First-principles data

We ran LDA on ordered MgIn4.5Ga0.5 (P4/mmm) and found that its density of states within about 0.4 eV of the Fermi level is 0.473 states/eV per atom.
We ran r²SCAN+rVV10+SOC on a sheet of La2PbI2 (R-3m) (1 layer) and found that its cleavage energy is 0.20 J/m².
When a neutral Se vacancy in InTa2Se2S2 (Cm) (35-atom simulation cell, with respect to the elemental phases) is calculated with MACE-MPA-0 (machine-learned potential), the formation energy is 2.65 eV.
When the (010) surface of Cu2SnS3 (Imm2) (17.1 Å film) is calculated with PBEsol, the work function is 4.79 eV.
When AlCuZr (P31m) is calculated with PBEsol, the density of states within about 0.4 eV of the Fermi level is 0.527 states/eV per atom.
We ran PBEsol on a Ge substitutional on Sn in SnZr3N (Cmcm) (1-in-6 replacement) and found that its density of states within about 0.4 eV of the Fermi level is 0.491 states/eV per atom.
We ran PBEsol on ZnPt5Ti4(110) surface (P4/mmm) (t_film = 7.9 Å) and found that its work function is 4.51 eV.
When a neutral B interstitial in AlNi7 (Fm-3m) (32-atom supercell, Al-rich conditions) is calculated with optPBE-vdW (remark: doubtful: it includes the strain energy of another functional's geometry), the formation energy is 1.03 eV.
We ran r²SCAN+SOC on a W substitutional on Zr in Mo3Zr3N4 (R32) (1-in-12 replacement) (remark: doubtful: it includes the strain energy of another functional's geometry) and found that its substitution energy is 2.60 eV.
When TiZr2Mg (P4/mmm) is calculated with r2SCAN, the density of states within about 0.4 eV of the Fermi level is 0.849 states/eV per atom.
When a S substitutional on O (site 1 of 3) in USeO5 (P21/m) (1-in-20 replacement) is calculated with MACE-MPA-0 (machine-learned potential) (remark: doubtful: it includes the strain energy of another functional's geometry), the substitution energy is 2.51 eV.
When a neutral Ti vacancy in Ti2LaBaO6 (P4/mmm) (cell size N_atoms = 30) is calculated with r²SCAN+D3(BJ), the density of states within about 0.4 eV of the Fermi level is 0.406 states/eV per atom.